Simulation summary

When cubic CsPbCl3 (Pm-3m) is calculated with r2SCAN0, the calculated band gap is 3.7 eV.

We ran DFT-PBE on Zr2Ag (I4/mmm) and found that its lattice constant a is 3.257 Å and its lattice constant c is 12.147 Å. In experiments on Zr2Ag (I4/mmm), a = 3.253 Å (C11b).